Computed values

According to PET-OMat-S (machine-learned potential), a (11-20)-oriented rhombohedral YNi4Ga2Al surface (R-3m) (4.0 Å slab) has a surface energy of 1.45 J/m².

According to r²SCAN, the (010) surface of Ba4Sr2Ca3 (C2/m) (9.3 Å film) has a surface energy of 0.38 J/m².

According to PET-OMat-S (machine-learned potential), the (11-20) surface of EuCdPb (P63mc) (10.0 Å film) has a surface energy of 0.58 J/m².

At the HSEsol level, a (001)-oriented triclinic Ni2SeTe2 surface (P-1) (5.0 Å slab) (remark: doubtful: it includes the strain energy of another functional's geometry) shows a surface energy of 0.33 J/m².